DFT results

InAlP2 (R3m) was studied in LDA, where its volume equals 22.4 A^3/atom.